First-principles data

| formula | symmetry | system | functional | remark | result |
|---|---|---|---|---|---|
| monoclinic zirconium(IV) oxide | P21/c | C dopant on an O site complexed with a Ta dopant on a Zr site (CO–TaZr), charge 0, spin 1/2, on the O site with 4 Zr at a mean 2.21 Å, about C1 symmetry, nucleus: Zr with 6 O at 2.04 to 2.29 Å and 1 C at 2.35 Å, 2.35 Å from the atom with the most spin | DFT-HSE06 | not checked against measurements; this charge is never the stable one | ⁹¹Zr quadrupole coupling constant CQ -20.4 MHz; η_EFG 0.33 |
| HfZrO4 | Pc | S on O's site, polar orthorhombic phase, Hf and Zr in alternate (001) planes, charge +1, spin 1/2, on the O site with 2 Hf and 1 Zr at a mean 2.11 Å, about C1 symmetry, nucleus: Zr with 6 O at 2.03 to 2.35 Å and 1 S at 2.50 Å, 2.5 Å from the atom with the most spin | PBEsol on HSE06 geometries | this charge is never the stable one | ⁹¹Zr quadrupole coupling constant CQ -35.9 MHz; spin density integrated over the atom's Voronoi cell -0.004 electrons |
| zircon-type ZrSiO4 | - | P dopant on a Si site complexed with a Zr vacancy (PSi–VZr), charge 0, spin 1/2, about C1 symmetry, nucleus: Zr with 8 O at 2.12 to 2.28 Å, 4.22 Å from the atom with the most spin | DD-PBE0 on HSE06 geometries | this charge is never the stable one | ⁹¹Zr quadrupole coupling constant CQ 13.4 MHz; spin density integrated over the atom's Voronoi cell 0.000 electrons |
| monoclinic hafnium(IV) oxide | - | Zr dopant on a Hf site complexed with a Zr dopant on a Hf site (ZrHf–ZrHf), charge -1, spin 1/2, about C1 symmetry, nucleus: Zr with 7 O at 2.10 to 2.27 Å, part of the defect, 3.29 Å from the atom with the most spin | PBEsol on HSE06 geometries | not checked against measurements | ⁹¹Zr quadrupole coupling constant CQ -17.4 MHz |
| aluminium nitride | - | O dopant on a N site complexed with a Zr dopant on an Al site (ON–ZrAl), charge 0, spin 1, about Cs symmetry, nucleus: Zr with 4 N at 2.10 to 2.69 Å and 1 O at 2.21 Å, part of the defect and with the most spin | DD-PBE0 on HSE06 geometries | not checked against measurements; the ground state is unsure | ⁹¹Zr quadrupole coupling constant CQ -11.7 MHz |